Calculated properties

Rb2CuCr4O14·2H2O (space group P-1)
functional: r2SCAN
mean on-site interatomic force constant (IFC) for Rb: 30 N/m
mean on-site interatomic force constant (IFC) for Cu: 221 N/m
mean on-site interatomic force constant (IFC) for Cr: 980 N/m
mean on-site interatomic force constant (IFC) for O: 315 N/m
mean on-site interatomic force constant (IFC) for H: 251 N/m

NaNbO2 (space group P63/mmc)
functional: r2SCAN
mean on-site interatomic force constant (IFC) for Na: 87 N/m
mean on-site interatomic force constant (IFC) for Nb: 504 N/m
mean on-site interatomic force constant (IFC) for O: 213 N/m

pyrophanite (MnTiO3)
functional: r²SCAN+U
mean on-site interatomic force constant (IFC) for Mn: 134 N/m
mean on-site interatomic force constant (IFC) for Ti: 367 N/m
mean on-site interatomic force constant (IFC) for O: 196 N/m

Nb2BN (space group Cmcm)
functional: r2SCAN
mean on-site interatomic force constant (IFC) for Nb: 297 N/m
mean on-site interatomic force constant (IFC) for B: 225 N/m
mean on-site interatomic force constant (IFC) for N: 209 N/m

monoclinic GeP (space group C2/m)
functional: r²SCAN+rVV10
mean on-site interatomic force constant (IFC) for Ge: 211 N/m
mean on-site interatomic force constant (IFC) for P: 169 N/m

Na2ZrGe2O7 (space group P-1)
functional: r2SCAN
mean on-site interatomic force constant (IFC) for Na: 45 N/m
mean on-site interatomic force constant (IFC) for Zr: 371 N/m
mean on-site interatomic force constant (IFC) for Ge: 596 N/m
mean on-site interatomic force constant (IFC) for O: 252 N/m

KNaTiO3 (space group C2/c)
functional: r2SCAN
mean on-site interatomic force constant (IFC) for K: 38 N/m
mean on-site interatomic force constant (IFC) for Na: 78 N/m
mean on-site interatomic force constant (IFC) for Ti: 492 N/m
mean on-site interatomic force constant (IFC) for O: 198 N/m

Zn2NiV3O8 (space group C2)
functional: r²SCAN+U
mean on-site interatomic force constant (IFC) for Zn: 169 N/m
mean on-site interatomic force constant (IFC) for Ni: 210 N/m
mean on-site interatomic force constant (IFC) for V: 300 N/m
mean on-site interatomic force constant (IFC) for O: 214 N/m

tiemannite (HgSe)
functional: r²SCAN+rVV10
mean on-site interatomic force constant (IFC) for Hg: 65 N/m
mean on-site interatomic force constant (IFC) for Se: 108 N/m

Ba3Sb2O6 (space group P-1)
functional: r2SCAN
mean on-site interatomic force constant (IFC) for Ba: 93 N/m
mean on-site interatomic force constant (IFC) for Sb: 395 N/m
mean on-site interatomic force constant (IFC) for O: 152 N/m

Cs2MnO4 (space group Pnma)
functional: r²SCAN+U
mean on-site interatomic force constant (IFC) for Cs: 34 N/m
mean on-site interatomic force constant (IFC) for Mn: 874 N/m
mean on-site interatomic force constant (IFC) for O: 230 N/m

Ga7AlSb8 (space group F-43m)
functional: r²SCAN+rVV10
mean on-site interatomic force constant (IFC) for Ga: 129 N/m
mean on-site interatomic force constant (IFC) for Al: 139 N/m
mean on-site interatomic force constant (IFC) for Sb: 154 N/m

C10H14B2Cl4MnN2O4 (space group P-1)
functional: r²SCAN+rVV10
mean on-site interatomic force constant (IFC) for N: 889 N/m
mean on-site interatomic force constant (IFC) for H: 238 N/m
mean on-site interatomic force constant (IFC) for Mn: 81 N/m
mean on-site interatomic force constant (IFC) for B: 653 N/m
mean on-site interatomic force constant (IFC) for C: 803 N/m
mean on-site interatomic force constant (IFC) for O: 516 N/m

InAlS3 (space group Cmc21)
functional: r²SCAN+rVV10
mean on-site interatomic force constant (IFC) for In: 184 N/m
mean on-site interatomic force constant (IFC) for Al: 116 N/m
mean on-site interatomic force constant (IFC) for S: 141 N/m

BaSn2 (space group P-3m1)
functional: r2SCAN
mean on-site interatomic force constant (IFC) for Ba: 51 N/m
mean on-site interatomic force constant (IFC) for Sn: 89 N/m

1T-TiTe2 (space group P-3m1)
functional: r²SCAN+rVV10
mean on-site interatomic force constant (IFC) for Ti: 101 N/m
mean on-site interatomic force constant (IFC) for Te: 100 N/m

PbICl (space group Pnma)
functional: r²SCAN+rVV10
mean on-site interatomic force constant (IFC) for Pb: 36 N/m
mean on-site interatomic force constant (IFC) for I: 43 N/m
mean on-site interatomic force constant (IFC) for Cl: 53 N/m

Ca2Zn2P3 (space group C2/m)
functional: r2SCAN
mean on-site interatomic force constant (IFC) for Ca: 80 N/m
mean on-site interatomic force constant (IFC) for Zn: 88 N/m
mean on-site interatomic force constant (IFC) for P: 129 N/m

SrGa2Se2S2 (space group Cccm)
functional: r²SCAN+rVV10
mean on-site interatomic force constant (IFC) for Sr: 62 N/m
mean on-site interatomic force constant (IFC) for Ga: 176 N/m
mean on-site interatomic force constant (IFC) for Se: 126 N/m
mean on-site interatomic force constant (IFC) for S: 130 N/m

Sr5Ta4O15 (space group P-3c1)
functional: r2SCAN
mean on-site interatomic force constant (IFC) for Sr: 111 N/m
mean on-site interatomic force constant (IFC) for Ta: 563 N/m
mean on-site interatomic force constant (IFC) for O: 211 N/m

CuCoFeF6 (space group P42nm)
functional: r²SCAN+U
mean on-site interatomic force constant (IFC) for Cu: 178 N/m
mean on-site interatomic force constant (IFC) for Co: 205 N/m
mean on-site interatomic force constant (IFC) for Fe: 203 N/m
mean on-site interatomic force constant (IFC) for F: 104 N/m

Dy2SnS5 (space group Pbam)
functional: r2SCAN
mean on-site interatomic force constant (IFC) for Dy: 119 N/m
mean on-site interatomic force constant (IFC) for Sn: 172 N/m
mean on-site interatomic force constant (IFC) for S: 119 N/m

Al2SbO6 (space group P42/mnm)
functional: r2SCAN
mean on-site interatomic force constant (IFC) for Al: 230 N/m
mean on-site interatomic force constant (IFC) for Sb: 387 N/m
mean on-site interatomic force constant (IFC) for O: 246 N/m

LaNiF5 (space group C2/c)
functional: r²SCAN+U
mean on-site interatomic force constant (IFC) for La: 234 N/m
mean on-site interatomic force constant (IFC) for Ni: 231 N/m
mean on-site interatomic force constant (IFC) for F: 97 N/m